TaHf2Si2Ge in Cmmm, orthorhombic by r²SCAN+SOC -> calculated band gap 0.00 eV
Ba2Hf13O22 in Cmce, on the lattice of Ba2Ti13O22 by N12-SX -> calculated band gap 0.00 eV
ordered Cs0.5Rb1.5Cd2OTe2 in P1, triclinic by mTASK -> calculated band gap 2.90 eV
SnMnCl6 in P312, trigonal, on the lattice of MgSnCl6 by DFT-HSE06 -> calculated band gap 2.22 eV
InMg3Zn4La4 in Pm, monoclinic by HISS -> calculated band gap 0.00 eV
CoTeCl in C2/m by GW (G₀W₀@HSE06) -> calculated band gap 1.99 eV
InSc2Al4N7 in R3m, on the lattice of InGa2Al4N7 by DFT-r2SCAN -> calculated band gap 2.21 eV
CuAg7 in Fmmm, orthorhombic by DFT-HSE06 -> calculated band gap 0.00 eV